Calculated properties

Within DFT-PBEsol, lanthanum substituting for carbon in 4H-silicon carbide [No. 186] (4H structure, La displaced from the hexagonal carbon site on relaxation, defect charge +3) (remark: from a small supercell, whose images affect the defect strongly) is found to have a La–Si distance for the 2 nearest Si atoms among the neighbors of La and of its initial site of 2.46 Å, a La–Si stretching force constant for the 2 nearest Si atoms among the neighbors of La and of its initial site of 14.3 eV/Å², a La–C distance for the 4 nearest C atoms among the neighbors of La and of its initial site of 2.58 Å, a La–C stretching force constant for the 4 nearest C atoms among the neighbors of La and of its initial site of 3.7 eV/Å², a lanthanum–silicon separation (3rd closest Si atom neighbouring La or its initial position) of 2.71 Å and a La–Si stretching force constant for the 3rd nearest Si among the neighbors of La and of its initial site of 8.4 eV/Å².